First-principles data

At the DFT-PBEsol level, RuSe2 (space group Pnnm) shows a ρ of 7.975 g/cc, an average distance from each atom to its closest neighbor of 2.440 Å, a lattice constant a of 4.846 Å, a unit cell dimension b of 5.939 Å, a unit-cell edge length c of 3.748 Å and an average nearest-neighbor distance at the 6-coordinate Ru site of 2.451 Å. When RuSe2 (pyrite, Pa-3) is measured, the density is 8.25 g/cm³.
According to DFT-PBEsol, Al3P2As (space group I-4m2, #119) has a ρ of 2.837 g/cc, an average distance from each atom to its closest neighbor of 2.389 Å, a lattice constant a of 3.918 Å, a unit-cell edge length c of 16.61 Å and an average nearest-neighbor distance at the 4-coordinate Al site of 2.399 Å.
At the DFT-PBEsol level, Ta2MoN3 (space group P-6m2) shows a ρ of 13.27 g/cc, an average distance from each atom to its closest neighbor of 2.197 Å, a lattice constant a of 2.910 Å, a unit-cell edge length c of 8.532 Å and an average nearest-neighbor distance at the 6-coordinate Mo site of 2.191 Å.
According to DFT-PBEsol, VMo3N4 (space group P-6m2) has a ρ of 8.610 g/cc, an average distance from each atom to its closest neighbor of 2.121 Å, a lattice constant a of 2.814 Å, a unit-cell edge length c of 11.11 Å and an average nearest-neighbor distance at the 6-coordinate Mo site of 2.158 Å.
According to DFT-PBEsol, Hf2Cd (space group I4/mmm) has a ρ of 12.43 g/cc, an average distance from each atom to its closest neighbor of 3.033 Å, a lattice constant a of 3.037 Å, a unit-cell edge length c of 13.60 Å and an average nearest-neighbor distance at the 12-coordinate Cd site of 3.126 Å. In experiments on Hf2Cd (I4/mmm), a = 3.27, c = 11.88 Å (MoSi2 type).
At the DFT-PBEsol level, Sn2Co (space group I4/mcm, #140) shows a ρ of 9.249 g/cc, an average distance from each atom to its closest neighbor of 2.702 Å, a lattice constant a of 6.274 Å, a unit-cell edge length c of 5.406 Å and an average nearest-neighbor distance at the 15-coordinate Sn site of 3.121 Å. In experiments on it, a = 6.361, c = 5.452 Å (C16 (CuAl2 type), X-ray diffraction).
According to DFT-PBEsol, cubic zinc telluride (biaxially strained by +1.6% in the (001) plane) has a ρ of 5.673 g/cc, an average distance from each atom to its closest neighbor of 2.638 Å, a smallest first-neighbour distance of tellurium of 2.638 Å, a first-shell Te bond distance (max.) of 2.638 Å and a strain perpendicular to the (001) plane of -1.869 %. In the lab, unstrained ZnTe (cubic, F-43m) shows a density of 5.72 g/cm³ (298 K).
According to DFT (r2SCAN), W3Nb (space group Pm-3m, #221) has a ρ of 15.94 g/cc, an average distance from each atom to its closest neighbor of 2.874 Å, a lattice constant a of 4.064 Å and an average nearest-neighbor distance at the 12-coordinate Nb site of 2.874 Å.